YBiO2Cl2 [No. 99] was studied in r²SCAN+rVV10, where its total magnetic moment per atom equals 0.0 μ_B/atom.

BaTeO3 [P213] was studied in DFT (PBE), where its total magnetic moment per atom equals 0.0 μ_B/atom.

TeBr [No. 12] was studied in optB86b-vdW, where its total magnetic moment per atom equals 0.0 μ_B/atom.

Mo2IrB6 [No. 63] was studied in DFT (PBE), where its total magnetic moment per atom equals 0.0 μ_B/atom.

silver(II) fluoride [No. 64] was studied in r2SCAN meta-GGA, where its total magnetic moment per atom equals 0.0 μ_B/atom.

ZrFe4P2H [No. 118] was studied in r2SCAN meta-GGA, where its total magnetic moment per atom equals 1.1 μ_B/atom.

NiZrF6 [No. 148] was studied in r2SCAN meta-GGA, where its total magnetic moment per atom equals 0.0 μ_B/atom.

Cs4CrP2Cl2 [C2/m] was studied in r²SCAN+rVV10 (remark: the magnetic order is undecided), where its total magnetic moment per atom equals 0.2 μ_B/atom.

Within r2SCAN meta-GGA, Ca5GaSn3 [No. 193] is found to have a total magnetic moment per atom of 0.0 μ_B/atom.

Within r²SCAN+D4, diselenium dibromide [No. 14] is found to have a total magnetic moment per atom of 0.0 μ_B/atom.

Within r²SCAN+rVV10, UVO5 [No. 17] is found to have a total magnetic moment per atom of 0.0 μ_B/atom.

Within r2SCAN meta-GGA, palladium tetrafluoride [No. 148] is found to have a total magnetic moment per atom of 0.0 μ_B/atom.

SiPN3 [No. 9] was studied in DFT (PBE), where its total magnetic moment per atom equals 0.0 μ_B/atom.

Within r²SCAN+rVV10, K3TbAs2 [No. 164] (remark: 4f moments left out) is found to have a total magnetic moment per atom of 0.0 μ_B/atom.

BaTiGeO5 [No. 15] was studied in r2SCAN meta-GGA, where its total magnetic moment per atom equals 0.0 μ_B/atom.

Li2Ca3Zn2As4 [No. 164] was studied in r²SCAN+rVV10, where its total magnetic moment per atom equals 0.0 μ_B/atom.